Computed values

LAK ΔSCF on r2SCAN geometries predicts that an O atom (of a hydroxyl; neighbours Ga at 1.97 Å (which has 5 O), In at 2.15 Å (6 O), Zn at 2.21 Å (5 O); H at 0.997 Å; 1.0 Å from the defect) at interstitial H (charge +1; as a hydroxyl; nearest metals Zn at 2.5 Å, Ga at 2.6 Å, In at 2.6 Å, Ga at 2.8 Å and Ga at 2.8 Å) in amorphous 1:4:1 indium-gallium-zinc oxide (remark: a learned potential made the glass; includes a lasting rearrangement of the glass; without the cell's charged background, about 0.2 eV higher per unit of positive charge) has an oxygen 1s core-level binding energy minus its mean value in the film without defects of 1.27 eV.
PBEsol ΔSCF on HSE06 geometries predicts that an O atom (bonded to 1 N at 1.48 Å and 2 Hf at 2.35 to 2.40 Å; 1.5 Å from the defect's centre; 0.4 Å into the amorphous HfO2 from the interface at the N face (000-1) of GaN) at an N dangling bond (backed by three Ga) (charge +1; 0.9 Å into the GaN from the interface at the N face (000-1) of GaN) in a stack of HfO2 on GaN(0001) (remark: atoms' shifts narrowly missed their lab check; one small model of the interface; the defect has rebonded away from its first site) has a XPS binding-energy shift of O 1s from the same atom's defect-free value of 1.54 eV, an O 1s chemical shift due to initial-state effects, relative to the same atom in the defect-free system of 1.57 eV and a final-state relaxation contribution to the O 1s BE shift vs. the same atom with no defect of -0.03 eV.
HSE06 ΔSCF on r2SCAN geometries gives the Mg_Hf–Ti_Hf center in monoclinic hafnia (No. 14) (charge 0, atom: O with 1 O at 1.49 Å, 1 Mg at 2.05 Å and 1 Hf at 2.19 Å, 2.0 Å from the defect) (remark: such values missed their lab check) an oxygen 1s core-electron binding energy minus its value at the same site in the defect-free lattice of 2.25 eV and an O 1s BE shift referenced to the mean over O sites in the pristine host of 1.99 eV.
PBEsol ΔSCF on r2SCAN+rVV10 geometries predicts that an O atom (bonded to C) of intact adsorbed CO on clean a-Al₂O₃ slab (surface coverage 0.90 nm⁻²) (remark: not checked against measurements; one small patch, and a learned potential made the glass; less sure, as electrons probably drifted into a level that the hole pulls down) has an O 1s XPS chemical shift referenced to the O atom bonded to C in the free CO molecule of -1.33 eV.